Calculated properties

Q: What does transition-state theory on r2SCAN+rVV10 give for a single Ag adatom on 1.5% biaxially tensile-strained Cu(110) (remark: not checked against measurements; the prefactor is assumed, and may be tenfold off)?
A: The exchange rate per path with a surface atom at 25 °C is 15000 s⁻¹, the exchange rate per path with a surface atom at 100 °C is 600000 s⁻¹, the exchange rate per path with a surface atom at 250 °C is 4.2e+07 s⁻¹ and the exchange rate per path with a surface atom at 400 °C is 4.4e+08 s⁻¹.